DFT results

1. bare molybdenum(110), reaction C4H7O* + H2 → butanal + H* at a full inhibitor layer of butanal (bound by butanal → C4H7O* + ½ H2; 5.9 per nm²), cell footprint 1.54 nm²: RPBE//r²SCAN+rVV10 (remark: r2SCAN+rVV10 missed its lab check on layers' densities and losses; a lower path may exist; the reference surface relaxed to a lower form; the saddle may be that of another motion) apparent activation energy relative to the separated reactants 0.97 eV, maximum barrier from a local minimum on the reaction path 1.11 eV
2. native cobalt oxide, modelled as wurtzite CoO(0001) with 5.7 bridging OH/nm², reaction MoOF4 → MoOF3* + F*, cell footprint 1.40 nm²: HSE06-D3(BJ)//r²SCAN+rVV10 (remark: r2SCAN+rVV10 missed its lab check on barriers; a higher saddle may lie on the way; other bonds change too) apparent activation energy relative to the separated reactants -2.08 eV
3. amorphous TiO2 film surface with an areal OH density of 4.1/nm², reaction [C2H3O2]* + MoCl5 → Cl* + [C2H3O2]MoCl4* at a full inhibitor layer of acetic acid (bound by AcOH + OH* → C2H3O2* + H2O; 4.1 per nm²), less one molecule per cell,, cell footprint 1.46 nm²: optB88-vdW//r²SCAN+rVV10 (remark: not checked against measurements; an unconfirmed saddle; one patch of a glass that a learned potential made; other bonds change too) apparent activation energy relative to the separated reactants -0.29 eV, barrier height measured from the adsorbed state 0.96 eV
4. amorphous Si3N4 with 4.3 NH2 and 4.3 NH per 100 Å² of surface, reaction [C4H11O3Si]* + Mo(CO)6 → [C4H11O3Si]Mo(CO)5* + CO at a full inhibitor layer of butyltrihydroxysilane (bound by Si(nBu)(OH)3 + NH2* → SiC4H11O3* + NH3; 3.4 per nm²), less one molecule per cell,, cell footprint 1.16 nm²: optB88-vdW//r²SCAN+rVV10 (remark: not checked against measurements; an unconfirmed saddle; its edge-sharing tetrahedra may be unusually reactive; one patch of a glass that a learned potential made; the reference layer relaxed to a lower form; the slab has a lower form) apparent activation energy relative to the separated reactants 0.30 eV, barrier height measured from the adsorbed state 1.41 eV
5. amorphous SiO2 film surface with an areal OH density of 4.1/nm², reaction O-[C4H12NSi]* + Hf(NEtMe)4 → O-Hf(NEtMe)3* + [C4H12NSi]NEtMe (Hf(NEtMe)4 = tetrakis(ethylmethylamido)hafnium) at a full inhibitor layer of bis(dimethylamino)dimethylsilane (bound by SiMe2(NMe2)2 + H* → SiC4H12N* + C2H7N; 2.1 per nm²), cell footprint 1.45 nm²: rev-vdW-DF2//r²SCAN+rVV10 (remark: not checked against measurements; an unconfirmed saddle; one patch of a glass that a learned potential made; the slab has a lower form) apparent activation energy relative to the separated reactants 1.68 eV, barrier height measured from the adsorbed state 2.41 eV
6. bare tungsten(110), reaction AlEt3 → C6H14Al* + H* (by C-H scission; AlEt3 = triethylaluminium), cell footprint 1.13 nm²: rev-vdW-DF2//r²SCAN+rVV10 (remark: r2SCAN+rVV10 missed its lab check on barriers; a lower path may exist) apparent activation energy relative to the separated reactants -1.91 eV
7. bare copper(111), reaction Hf(NMe2)4 → Hf(NMe2)3* + NMe2* (Hf(NMe2)4 = tetrakis(dimethylamido)hafnium) at a full inhibitor layer of hexafluoroacetylacetone (enol) (bound by Hhfac → C5HO2F6* + ½ H2; 2.7 per nm²), cell footprint 1.48 nm²: r²SCAN+rVV10 (remark: not checked against measurements; from a constrained structure, not a true saddle; the inhibitors move aside, over an unknown barrier) apparent activation energy relative to the separated reactants 1.16 eV, barrier height measured from the adsorbed state 1.80 eV
8. amorphous HfO2 film surface with an areal OH density of 6.7/nm², reaction O-H* + Hf(NMe2)4 → O-Hf(NMe2)3* + HNMe2 (Hf(NMe2)4 = tetrakis(dimethylamido)hafnium) at a full inhibitor layer of pyrrole (bound by pyrrole + OH* → C4H4N* + H2O; 3.3 per nm²), less one molecule per cell,, cell footprint 1.19 nm²: ωB97M-V//r²SCAN+rVV10 (remark: not checked against measurements; one patch of a glass that a learned potential made; the top may be a constrained point on the way into the layer) apparent activation energy relative to the separated reactants -1.24 eV, ΔE‡ shift of the TS level by the inhibitor (inhibited − uninhibited, best site on each) 0.88 eV
9. amorphous SiC:H dielectric whose H atomic fraction is 42% (represented by Si40C44H60), reaction Si-Si + H2 → Si-H + H-Si of one molecule with one Si-Si bond, at one 2.29 Å bond picked for a low transition state, with the attacked Si bonded to 2 C and 2 Si, and the leaving Si to 1 H, 2 C and 1 Si at angles of 94°, 107° and 116° to the bond: r²SCAN+rVV10 (remark: barely checked against measurements; the glass is a bond-switching model; other bonds change too; probably about 0.2 eV too low, to judge by coupled cluster on molecules) energy of the transition state with respect to the separated reactants (free molecule and glass) 1.55 eV, transition-state energy above the molecule's lowest state beside the bond 1.43 eV
10. bare ruthenium(0001), reaction Ta(NMe2)5 → C10H29N5Ta* + H* (by C-H scission; Ta(NMe2)5 = pentakis(dimethylamido)tantalum) at a full inhibitor layer of aniline (bound by aniline → C6H6N* + ½ H2; 1.9 per nm²), cell footprint 1.57 nm²: rev-vdW-DF2//r²SCAN+rVV10 (remark: not checked against measurements) apparent activation energy relative to the separated reactants -0.13 eV, barrier height measured from the adsorbed state 0.79 eV, ΔE‡ shift of the TS level by the inhibitor (inhibited − uninhibited, best site on each) 1.34 eV
11. bare platinum(111), reaction [C5H14NSi]* + MoO2Cl2 → Cl* + [C5H14NSi]MoO2Cl* at a full inhibitor layer of (dimethylamino)trimethylsilane (bound by SiMe3(NMe2) → SiC5H14N* + ½ H2; 1.8 per nm²), cell footprint 1.67 nm²: r²SCAN+rVV10 (remark: not checked against measurements; the top may be a constrained point on the way into the layer) apparent activation energy relative to the separated reactants -0.34 eV
12. amorphous Al2O3 with 7.2 OH per nm², reaction [C2H3O2]* + MoO2Cl2 → Cl* + [C2H3O2]MoO2Cl* at a full inhibitor layer of acetic acid (bound by AcOH + OH* → C2H3O2* + H2O; 5.4 per nm²), less one molecule per cell,, 1.11 nm² cell: optB88-vdW//r²SCAN+rVV10 (remark: not checked against measurements; one patch of a glass that a learned potential made; the reference layer relaxed to a lower form; the slab has a lower form) apparent activation energy relative to the separated reactants 0.25 eV, barrier height measured from the adsorbed state 1.39 eV, ΔE_rxn (separated reactants → adsorbed products) -0.14 eV
13. m-ZrO2(-111) hydroxylated with 4.5 bridging OH nm⁻², reaction MoCp2H2 → MoH(C5H5)2* + H* (MoCp2H2 = bis(cyclopentadienyl)dihydridomolybdenum), cell footprint 1.33 nm²: optB88-vdW//r²SCAN+rVV10 (remark: r2SCAN+rVV10 missed its lab check on barriers) apparent activation energy relative to the separated reactants 1.19 eV
14. hydrogenated amorphous silicon carbonitride (SiCN:H) with 39% H (modelled as Si36N22C28H54), reaction Si-CH3 + CH3OH → Si-OCH3 + CH4 of one molecule with one Si-CH3 bond, at one 1.86 Å bond picked for a low transition state, with the attacked Si bonded to 2 N and 2 C, and the leaving C to 3 H and 1 Si at angles of 110°, 111° and 112° to the bond: rev-vdW-DF2 on r²SCAN+rVV10 geometries (remark: barely checked against measurements; the glass is a bond-switching model; probably about 0.2 eV too low, to judge by coupled cluster on molecules) energy of the transition state with respect to the separated reactants (free molecule and glass) 1.18 eV, transition-state energy above the molecule's lowest state beside the bond 1.61 eV
15. Cu2O(100) with 5.6 bridging OH/nm² (model of native copper oxide), reaction Hf(NMe2)4 → Hf(NMe2)3* + NMe2* (Hf(NMe2)4 = tetrakis(dimethylamido)hafnium) at a full inhibitor layer of aniline (bound by aniline + OH* → C6H6N* + H2O; 4.2 per nm²), less one molecule per cell,, cell footprint 1.43 nm²: r²SCAN+rVV10 (remark: not checked against measurements; the top may be a constrained point on the way into the layer) apparent activation energy relative to the separated reactants 1.06 eV
16. amorphous form of HfF4, ligand transfer F* + AlCl(CH3)2 → Cl* + AlF(CH3)2, which hands Cl to a top Hf atom (originally bonded to 6 F), simulation cell with a 1.39 nm² cross-section parallel to the surface: ωB97M-V//r²SCAN+rVV10 (remark: r2SCAN+rVV10 missed its lab check on barriers; a barrierless path may exist; a lower path may exist; much of the barrier may be the way back from a partly reacted state; one site of one small amorphous model) E_TS relative to the separated reactants -0.85 eV, activation energy of the reverse reaction, measured from the adsorbed products 0.68 eV